First-principles data

Calculations on polar orthorhombic (Pca21) ZrO₂ with Er on 6.25% of the cation sites and compensating vacancies on 1.56% of the O sites (zero pressure, single Zr₃₀Er₂O₆₃ SQS realization, uniform (no nucleation or domain walls) switching via Pbcm with through-plane O displacement past the cations) with r²SCAN (remark: the same calculation in r2SCAN+rVV10 missed its lab check; real films switch at far lower fields) yield an intrinsic coercive field for forward switching, from the steepest slope of the energy path of 16.1 MV/cm and an intrinsic coercive field from the maximum slope of the switching path, backward of 15.0 MV/cm.

Calculations on polar orthorhombic (Pca21) Hf0.5Zr0.5O2 with Al on 6.25% of the cation sites and compensating vacancies on 1.56% of the O sites ((111) film at +1% biaxial strain, one quasi-random Hf15Zr15Al2O63 cell, uniform polarization reversal with oxygen crossing the cation planes, through Pbcm) with r²SCAN+rVV10 (remark: this method missed its lab check; real films switch at far lower fields) yield an intrinsic coercive field for forward switching, from the steepest slope of the energy path of 16.9 MV/cm and an intrinsic coercive field from the maximum slope of the switching path, backward of 15.5 MV/cm.

Calculations on polar orthorhombic (Pca21) Hf0.5Zr0.5O2 with Ga on 6.25% of the cation sites, Sc on 6.25% of the cation sites and compensating vacancies on 3.12% of the O sites (stress-free, one quasi-random Hf14Zr14Ga2Sc2O62 cell, uniform polarization reversal with oxygen crossing the cation planes, through Pbcm) with LDA (remark: the same calculation in r2SCAN+rVV10 missed its lab check; a more distorted form of the stress-free polar phase is lower; includes an atom's hop to another site; real films switch at far lower fields) yield an intrinsic coercive field for forward switching, from the steepest slope of the energy path of 15.3 MV/cm and an intrinsic coercive field from the maximum slope of the switching path, backward of 18.2 MV/cm.

With LDA, we obtain for polar orthorhombic (Pca21) HfO₂ with Ca on 3.12% of the cation sites and compensating vacancies on 1.56% of the O sites ((111) film, -1% biaxial strain, Hf₃₁CaO₆₃ SQS cell, homogeneous polarization switching with polar and spacer layers interchanged) (remark: the same calculation in r2SCAN+rVV10 missed its lab check; real films switch at far lower fields) an intrinsic coercive field for forward switching, from the steepest slope of the energy path of 13.9 MV/cm and an intrinsic coercive field from the maximum slope of the switching path, backward of 12.4 MV/cm.

Calculations on wurtzite-structure ZnO containing 16.7 at.% lithium and 16.7 at.% boron relative to total cations (zero stress, one Zn₃₂Li₈B₈O₄₈ SQS supercell, coherent switching path through the planar layered-hexagonal structure) with LDA (remark: the same calculation in r2SCAN+rVV10 missed its lab check; real films switch at far lower fields) yield an intrinsic coercive field for forward switching, from the steepest slope of the energy path of 22.9 MV/cm and an intrinsic coercive field from the maximum slope of the switching path, backward of 28.3 MV/cm.

Calculations on polar orthorhombic (Pca21) HfO2 with La on 3.12% of the cation sites and Ta on 3.12% of the cation sites (stress-free, one quasi-random Hf30LaTaO64 cell, uniform polarization reversal with oxygen crossing the cation planes, through Pbcm) with LDA (remark: the same calculation in r2SCAN+rVV10 missed its lab check; real films switch at far lower fields) yield an intrinsic coercive field for forward switching, from the steepest slope of the energy path of 19.0 MV/cm and an intrinsic coercive field from the maximum slope of the switching path, backward of 20.4 MV/cm.

With r²SCAN+rVV10, we obtain for polar orthorhombic (Pca21) Hf0.5Zr0.5O2 with Mg on 3.12% of the cation sites and compensating vacancies on 1.56% of the O sites ((111) film at -2% biaxial strain, one quasi-random Zr16Hf15MgO63 cell, uniform polarization reversal with the polar and spacer layers swapping roles) (remark: this method missed its lab check; real films switch at far lower fields) an intrinsic coercive field for forward switching, from the steepest slope of the energy path of 9.4 MV/cm and an intrinsic coercive field from the maximum slope of the switching path, backward of 6.2 MV/cm.

Calculations on yttrium-doped wurtzite GaN (16.7% of cation sites) (zero stress, one Ga₄₀Y₈N₄₈ SQS supercell, coherent switching path through the planar layered-hexagonal structure) with r²SCAN (remark: the same calculation in r2SCAN+rVV10 missed its lab check; real films switch at far lower fields) yield an intrinsic coercive field for forward switching, from the steepest slope of the energy path of 30.3 MV/cm and an intrinsic coercive field from the maximum slope of the switching path, backward of 30.2 MV/cm.

With LDA, we obtain for wurtzite GaN with Sc on 8.33% of the cation sites ((0001) film at +3% biaxial strain, one quasi-random Ga44Sc4N48 cell, uniform polarization reversal through the layered hexagonal structure) (remark: the same calculation in r2SCAN+rVV10 missed its lab check; real films switch at far lower fields) an intrinsic coercive field for forward switching, from the steepest slope of the energy path of 29.6 MV/cm and an intrinsic coercive field from the maximum slope of the switching path, backward of 29.6 MV/cm.

With r²SCAN+rVV10, we obtain for ZrO₂:Ti (Pca2₁, Ti on 18.8% of cation sites) (zero external stress, one special quasi-random Zr₂₆Ti₆O₆₄ cell, domain-wall-free switching with interchange of the spacer and polar layers) (remark: this method missed its lab check; another path to the same state is lower; real films switch at far lower fields) an intrinsic coercive field for forward switching, from the steepest slope of the energy path of 7.8 MV/cm and an intrinsic coercive field from the maximum slope of the switching path, backward of 11.1 MV/cm.

With LDA, we obtain for polar o-HfO₂ co-doped on the cation sublattice with Y (6.25%) and Ta (6.25%) (stress-free, one Hf₂₈Y₂Ta₂O₆₄ SQS, homogeneous ferroelectric reversal along the tetragonal-mediated path) (remark: the same calculation in r2SCAN+rVV10 missed its lab check; real films switch at far lower fields) an intrinsic coercive field for forward switching, from the steepest slope of the energy path of 16.1 MV/cm and an intrinsic coercive field from the maximum slope of the switching path, backward of 16.8 MV/cm.

Calculations on polar orthorhombic (Pca21) ZrO2 with Gd on 6.25% of the cation sites and compensating vacancies on 1.56% of the O sites ((001) film at -2% biaxial strain, one quasi-random Zr30Gd2O63 cell, uniform polarization reversal with the polar and spacer layers swapping roles) with LDA (remark: the same calculation in r2SCAN+rVV10 missed its lab check; real films switch at far lower fields) yield an intrinsic coercive field for forward switching, from the steepest slope of the energy path of 10.2 MV/cm and an intrinsic coercive field from the maximum slope of the switching path, backward of 5.5 MV/cm.

With r²SCAN, we obtain for Pca21-phase Hf₀.₅Zr₀.₅O₂ with calcium on 3.12% of its cation sites, 1.56% of its O sites vacant to compensate and a further 1.56% vacant without compensation (zero pressure, single Zr₁₆Hf₁₅CaO₆₂ SQS realization, uniform (no nucleation or domain walls) switching via Pbcm with through-plane O displacement past the cations) (remark: the same calculation in r2SCAN+rVV10 missed its lab check; real films switch at far lower fields) an intrinsic coercive field for forward switching, from the steepest slope of the energy path of 17.8 MV/cm and an intrinsic coercive field from the maximum slope of the switching path, backward of 17.0 MV/cm.

With LDA, we obtain for polar o-HfO₂ co-doped on the cation sublattice with Ca (6.25%) and Mo (6.25%) (stress-free, one Hf₂₈Ca₂Mo₂O₆₄ SQS, homogeneous ferroelectric reversal along the tetragonal-mediated path) (remark: the same calculation in r2SCAN+rVV10 missed its lab check; real films switch at far lower fields) an intrinsic coercive field for forward switching, from the steepest slope of the energy path of 10.8 MV/cm and an intrinsic coercive field from the maximum slope of the switching path, backward of 14.0 MV/cm.

Calculations on polar orthorhombic (Pca21) ZrO2 with Ce on 18.8% of the cation sites (stress-free, one quasi-random Zr26Ce6O64 cell, uniform polarization reversal with oxygen crossing the cation planes, through Pbcm) with LDA (remark: the same calculation in r2SCAN+rVV10 missed its lab check; real films switch at far lower fields) yield an intrinsic coercive field for forward switching, from the steepest slope of the energy path of 12.9 MV/cm and an intrinsic coercive field from the maximum slope of the switching path, backward of 12.7 MV/cm.

With r²SCAN, we obtain for the polar o-phase of ZrO₂ (Pca2_1) with Si substituting 3.12% of the cations and 3.12% of the O sites left vacant without charge compensation (zero pressure, single Zr₃₁SiO₆₂ SQS realization, uniform (no nucleation or domain walls) switching via Pbcm with through-plane O displacement past the cations) (remark: the same calculation in r2SCAN+rVV10 missed its lab check; real films switch at far lower fields) an intrinsic coercive field for forward switching, from the steepest slope of the energy path of 15.5 MV/cm and an intrinsic coercive field from the maximum slope of the switching path, backward of 13.7 MV/cm.

With r²SCAN, we obtain for Hf₀.₅Zr₀.₅O₂ in space group Pca2₁ (No. 29) (zero external stress, one special quasi-random Hf₁₆Zr₁₆O₆₄ cell, domain-wall-free switching with interchange of the spacer and polar layers) (remark: the same calculation in r2SCAN+rVV10 missed its lab check; another path to the same state is lower; real films switch at far lower fields) an intrinsic coercive field for forward switching, from the steepest slope of the energy path of 14.0 MV/cm and an intrinsic coercive field from the maximum slope of the switching path, backward of 13.8 MV/cm.

Calculations on gadolinium-doped wurtzite GaN (16.7% of cation sites) (uniform switching path through layered-hexagonal, (0001) film, ε_biax = -2%, one quasirandom Ga₄₀Gd₈N₄₈ cell) with r²SCAN (remark: the same calculation in r2SCAN+rVV10 missed its lab check; real films switch at far lower fields) yield an intrinsic coercive field for forward switching, from the steepest slope of the energy path of 48.9 MV/cm and an intrinsic coercive field from the maximum slope of the switching path, backward of 46.2 MV/cm.

With PBEsol, we obtain for the wurtzite polymorph of Ga₀.₇₅Sc₀.₂₅N with 4.17 vacancies per 100 cation sites charge-balanced by 4.17 vacancies per 100 N sites (zero stress, one Ga₃₄Sc₁₂N₄₆ SQS supercell, coherent switching path through the planar layered-hexagonal structure) (remark: the same calculation in r2SCAN+rVV10 missed its lab check; includes an atom's hop to another site; real films switch at far lower fields) an intrinsic coercive field for forward switching, from the steepest slope of the energy path of 29.4 MV/cm and an intrinsic coercive field from the maximum slope of the switching path, backward of 29.4 MV/cm.

Calculations on polar orthorhombic (Pca21) Hf₀.₅Zr₀.₅O₂ with Dy on 6.25% of the cation sites and compensating vacancies on 1.56% of the O sites (zero external stress, one special quasi-random Hf₁₅Zr₁₅Dy₂O₆₃ cell, domain-wall-free switching with interchange of the spacer and polar layers) with LDA (remark: the same calculation in r2SCAN+rVV10 missed its lab check; real films switch at far lower fields) yield an intrinsic coercive field for forward switching, from the steepest slope of the energy path of 9.5 MV/cm and an intrinsic coercive field from the maximum slope of the switching path, backward of 7.8 MV/cm.

Calculations on polar orthorhombic (Pca21) HfO₂ with In on 6.25% of the cation sites and compensating vacancies on 1.56% of the O sites (stress-free, one Hf₃₀In₂O₆₃ SQS, homogeneous ferroelectric reversal along the tetragonal-mediated path) with PBEsol (remark: the same calculation in r2SCAN+rVV10 missed its lab check; real films switch at far lower fields) yield an intrinsic coercive field for forward switching, from the steepest slope of the energy path of 16.2 MV/cm and an intrinsic coercive field from the maximum slope of the switching path, backward of 16.0 MV/cm.

With PBEsol, we obtain for HfO₂ in space group Pca2₁ (No. 29) (-3% biaxially strained (011) film, homogeneous polarization reversal by polar/spacer layer interchange) (remark: the same calculation in r2SCAN+rVV10 missed its lab check; real films switch at far lower fields) an intrinsic coercive field for forward switching, from the steepest slope of the energy path of 16.6 MV/cm and an intrinsic coercive field from the maximum slope of the switching path, backward of 16.6 MV/cm.

With PBEsol, we obtain for polar orthorhombic (Pca21) Hf₀.₅Zr₀.₅O₂ with Y on 6.25% of the cation sites and compensating vacancies on 1.56% of the O sites ((111) epitaxial film, biaxial strain of -3%, alloy modelled by one Hf₁₅Zr₁₅Y₂O₆₃ SQS, spatially uniform switching by oxygen transit through the metal planes, via Pbcm) (remark: the same calculation in r2SCAN+rVV10 missed its lab check; real films switch at far lower fields) an intrinsic coercive field for forward switching, from the steepest slope of the energy path of 14.5 MV/cm and an intrinsic coercive field from the maximum slope of the switching path, backward of 14.0 MV/cm.

Calculations on Hf₀.₅Zr₀.₅O₂:Ti (Pca2₁, Ti on 12.5% of cation sites) (zero pressure, single Hf₁₄Zr₁₄Ti₄O₆₄ SQS realization, uniform (no nucleation or domain walls) switching via Pbcm with through-plane O displacement past the cations) with r²SCAN (remark: the same calculation in r2SCAN+rVV10 missed its lab check; real films switch at far lower fields) yield an intrinsic coercive field for forward switching, from the steepest slope of the energy path of 13.9 MV/cm and an intrinsic coercive field from the maximum slope of the switching path, backward of 14.0 MV/cm.

Calculations on polar orthorhombic (Pca21) Hf₀.₅Zr₀.₅O₂ with Fe on 12.5% of the cation sites and compensating vacancies on 3.12% of the O sites (zero pressure, single Hf₁₄Zr₁₄Fe₄O₆₂ SQS realization, uniform (no nucleation or domain walls) switching via Pbcm with through-plane O displacement past the cations) with r²SCAN (remark: the same calculation in r2SCAN+rVV10 missed its lab check; includes an atom's hop to another site; an electronic state is unsure; real films switch at far lower fields) yield an intrinsic coercive field for forward switching, from the steepest slope of the energy path of 16.2 MV/cm and an intrinsic coercive field from the maximum slope of the switching path, backward of 13.6 MV/cm.

Calculations on polar o-ZrO₂ co-doped on the cation sublattice with Ca (3.12%) and Ta (6.25%) (zero external stress, one special quasi-random Zr₂₉Ta₂CaO₆₄ cell, domain-wall-free switching with interchange of the spacer and polar layers) with r²SCAN (remark: the same calculation in r2SCAN+rVV10 missed its lab check; another path to the same state is lower; real films switch at far lower fields) yield an intrinsic coercive field for forward switching, from the steepest slope of the energy path of 10.4 MV/cm and an intrinsic coercive field from the maximum slope of the switching path, backward of 11.0 MV/cm.

With LDA, we obtain for ZrO₂:Sn (Pca2₁, Sn on 25% of cation sites) (stress-free, one Zr₂₄Sn₈O₆₄ SQS, homogeneous ferroelectric reversal along the tetragonal-mediated path) (remark: the same calculation in r2SCAN+rVV10 missed its lab check; real films switch at far lower fields) an intrinsic coercive field for forward switching, from the steepest slope of the energy path of 10.3 MV/cm and an intrinsic coercive field from the maximum slope of the switching path, backward of 7.3 MV/cm.

Calculations on magnesium-doped wurtzite ZnO (50% of cation sites) (zero stress, one Zn₂₄Mg₂₄O₄₈ SQS supercell, coherent switching path through the planar layered-hexagonal structure) with PBEsol (remark: the same calculation in r2SCAN+rVV10 missed its lab check; real films switch at far lower fields) yield an intrinsic coercive field for forward switching, from the steepest slope of the energy path of 9.5 MV/cm and an intrinsic coercive field from the maximum slope of the switching path, backward of 9.6 MV/cm.

With LDA, we obtain for polar orthorhombic (Pca21) ZrO2 with Ba on 3.12% of the cation sites and compensating vacancies on 1.56% of the O sites ((111) film at +3% biaxial strain, one quasi-random Zr31BaO63 cell, uniform polarization reversal with the polar and spacer layers swapping roles) (remark: the same calculation in r2SCAN+rVV10 missed its lab check; real films switch at far lower fields) an intrinsic coercive field for forward switching, from the steepest slope of the energy path of 6.9 MV/cm and an intrinsic coercive field from the maximum slope of the switching path, backward of 4.1 MV/cm.

Calculations on HfO₂:Si (Pca2₁, Si on 6.25% of cation sites) (-2% biaxially strained (001) film, disorder represented by a single Hf₃₀Si₂O₆₄ SQS, concerted polarization flip along the tetragonal pathway) with LDA (remark: the same calculation in r2SCAN+rVV10 missed its lab check; the tetragonal structure is distorted; real films switch at far lower fields) yield an intrinsic coercive field for forward switching, from the steepest slope of the energy path of 17.8 MV/cm and an intrinsic coercive field from the maximum slope of the switching path, backward of 14.9 MV/cm.

With PBEsol, we obtain for lanthanum-doped wurtzite AlN (8.33% of cation sites) (uniform switching path through layered-hexagonal, (0001) film, ε_biax = 0%, one quasirandom Al₄₄La₄N₄₈ cell) (remark: the same calculation in r2SCAN+rVV10 missed its lab check; real films switch at far lower fields) an intrinsic coercive field for forward switching, from the steepest slope of the energy path of 34.0 MV/cm and an intrinsic coercive field from the maximum slope of the switching path, backward of 33.3 MV/cm.

Calculations on polar orthorhombic (Pca21) Hf0.5Zr0.5O2 with Cd on 6.25% of the cation sites and compensating vacancies on 3.12% of the O sites (stress-free, one quasi-random Hf15Zr15Cd2O62 cell, uniform polarization reversal with oxygen crossing the cation planes, through Pbcm) with PBEsol (remark: the same calculation in r2SCAN+rVV10 missed its lab check; real films switch at far lower fields) yield an intrinsic coercive field for forward switching, from the steepest slope of the energy path of 17.6 MV/cm and an intrinsic coercive field from the maximum slope of the switching path, backward of 17.6 MV/cm.